First-principles data

Calculations on a β-Ga2O3(001) slab in vacuum (6 cation layers, bulk space group C2/m) (indexed on a 12.2 × 3.0 × 5.8 Å cell, 2×1 cell, with 2 × (O replaced by NH) on each face per 37 Å² cell) with r2SCAN+rVV10 (remark: not checked against measurements) yield a mean bond length in cation plane 1 from each surface, averaged over both sides of 1.896 Å, a mean bond length in cation plane 2 from each surface, averaged over both sides of 1.910 Å and a mean bond length in cation plane 3 from each surface, averaged over both sides of 1.933 Å.
With DFT (PBEsol), we obtain for orthorhombic Pca2₁ ZrO2 (+2% biaxial strain in the (111) plane of the film) (remark: not checked against measurements) a tr(ε^S)/3 (static, relative) of 29.2, a clamped out-of-plane dielectric constant of the film (static) of 27.9, an orientationally averaged ε_∞ of 5.51, a static dielectric constant for E ∥ a (long axis), clamped cell of 23.8, a static relative permittivity ε_r along the b axis at constant strain of 32.2 and a low-frequency dielectric constant along [001], the polar axis, at constant strain of 31.5.
With HSE06 on r2SCAN geometries, we obtain for an H atom (neighbours Zn at 1.71 Å (which has 4 O), In at 1.86 Å (5 O); nearest O at 2.43 and 2.66 Å) at interstitial H (charge -1; as H on metal; nearest metals Zn at 1.7 Å, In at 1.9 Å, Zn at 2.6 Å, Zn at 3.4 Å and Ga at 3.4 Å) in amorphous InGaZnO4 (remark: such values missed their lab check, which had only other elements; a learned potential made the glass; usually not the lowest form at this charge) a NQCC C_Q for ²H of 0.082 MHz and a quadrupole asymmetry parameter η of 0.06.
With DFT (r2SCAN), we obtain for slip by 1/2[1-10] on (111) in SiC in F-43m (glide set) a magnitude of the slip vector of 3.080 Å.
With ωB97X-D3(BJ), we obtain for gaseous MoSF (name: fluorosulfidomolybdenum) a Mo–S distance of 2.086 Å, a Mo–F distance of 1.884 Å and a F–Mo–S valence angle of 141 degrees.
Calculations on AlCl3 adsorbed on AlN(10-10), with one NH2 on each top Al and one H on each top N (coverage 1.08 per nm², intact) with RPBE-D3//r2SCAN+rVV10 (remark: not checked against measurements; counts from the monomer, though the vapour can be largely dimers) yield an energy of adsorption, negative when adsorption is favorable of -2.19 eV.
With HSE06-D3(BJ)//r2SCAN+rVV10, we obtain for the reaction SiH2CH3* + H* → SiH2* + CH4(g) (elimination from an adsorbed fragment; the group's CH3 leaves with the other site's H) at two bonded surface atoms (Ge-SiH2CH3 and Ge-H) on otherwise hydrogen-terminated Si(110) surface (1.25 nm² supercell) (remark: not checked against measurements; the path's product lies well above the lowest) a ΔE_rxn (to separated products) of 1.86 eV, a reaction energy (to the adsorbed products, before desorption) of 1.71 eV and a desorption energy E_des of the gaseous product of 0.15 eV.
With CCSD(T)//ωB97X-D3(BJ), we obtain for gaseous C2HF (name: fluoroacetylene) an IP_vert of 11.46 eV and an ionization energy (adiabatic) of 11.19 eV.